r2SCAN+U run on LaTi(PO4)2 (C2), at 300 K finished: ω at 50% κ_ph accumulation = 66 1/cm, ω at 90% κ_ph accumulation = 296 1/cm